Simulation summary

crystal, symmetry, system, functional, surface energy [J m⁻²]
Mo3TaTi, Fmm2, "(0 1 0) slab, 9.1 Å thick layer", GGA-PBEsol, 2.71